When rhombohedral NbAl2LiO6 (R3) is calculated with HSE06 hybrid DFT, the calculated minimum vertical gap between the valence and conduction bands is 5.36 eV.
We ran a learned potential, which relaxed it where DFT didn't on MgV2N4 (P-3m1) and found that its MLIP equilibrium volume V_0 is 11.07 Å^3/atom, its MLIP formation energy of the MLIP-relaxed structure is -0.643 eV atom⁻¹ and its energy above the convex hull after relaxation with a machine-learned potential alone is 294 meV per atom.